{"formula": "V2UO6", "sg": "P-31m", "case": "(11-20) facet, 7.4 Å film", "xc": "PBEsol", "mean nearest-neighbour distance [Å]": 1.898, "film thickness (nucleus to nucleus) [Å]": 6.983, "minimum distance between any two atoms [Å]": 1.806}